trigonal potassium aluminum molybdate (KAlMo2O8) (P-3m1), P = 1.5 GPa; revPBE; calculated electronic band gap 3.9 eV
Al2AsSb (R3m), +1.6% biaxial strain in the (0001) plane, other dimensions held; PBE+D3; calculated electronic band gap 0.3 eV